Computed values

compound, space group, system, method, remark, result
rhombohedral Ge5Si4Sn, "R3m, #160", "Al replacing Si (site 1 of 4), 1 in 16", r²SCAN+SOC, -, electronic density of states near the Fermi level (within about 0.4 eV) 0.085 states/eV per atom
beta1-AlCu3, "Fm-3m, #225", "Pd replacing Al, 1 in 8", WC, -, electronic density of states near the Fermi level (within about 0.4 eV) 0.273 states/eV per atom
Sc2CuAl, P4/mmm, "Zr substituting for Sc, 2.78% Zr", DFT-HSE06, -, electronic density of states near the Fermi level (within about 0.4 eV) 0.494 states/eV per atom
MnCoGa2, I4/mmm, -, DFT-r2SCAN, doubtful: it relaxed to a cell whose proportions differ from the given one's by over 8%, electronic density of states near the Fermi level (within about 0.4 eV) 0.389 states/eV per atom; largest local magnetic moment (spin contribution) 3.568 Bohr magnetons